{"compound": "CdCuAl4O8", "space_group": "F-43m", "system": "+2% biaxial strain in the (001) plane", "method": "vdW-DF", "density of states within about 0.4 eV of the Fermi level [states/eV per atom]": 0.242, "spin polarisation near the Fermi level [%]": -70.85, "largest spin moment on one atom [μB]": 0.582}